Calculated properties

non-crystalline In-Zn oxide of metal composition In:Zn = 5:1, Zn atom (bonded to 4 O; 2.29 Å from the defect) at an O vacancy (charge +2; the missing O was bonded to 1 In and 2 Zn; nearest metals In at 2.2 Å, Zn at 2.3 Å, Zn at 2.5 Å, In at 3.2 Å and In at 3.7 Å) by r²SCAN (remark: not checked against measurements; a learned potential made the glass; without the cell's charged background, about 0.2 eV higher per unit of positive charge; with the core hole its sign may differ) => initial-state Zn 1s binding-energy shift (relative to its element's mean in the defect-free film) 0.49 eV, initial-state Zn 1s binding-energy shift (relative to the same atom without the defect) 0.46 eV
amorphous In-Zn oxide (In:Zn = 1:3), Zn atom (bonded to 3 O; to 4 O without the defect; 2.50 Å from the defect) at an O vacancy holding one H (charge +1; as H on metal; the missing O was bonded to 1 In and 3 Zn; nearest metals Zn at 1.8 Å, Zn at 2.0 Å, In at 2.4 Å, Zn at 2.5 Å and Zn at 3.0 Å) by r²SCAN (remark: not checked against measurements; a learned potential made the glass; without the cell's charged background, about 0.2 eV higher per unit of positive charge; with the core hole its sign may differ) => initial-state Zn 1s binding-energy shift (relative to its element's mean in the defect-free film) 1.20 eV, initial-state Zn 1s binding-energy shift (relative to the same atom without the defect) 0.96 eV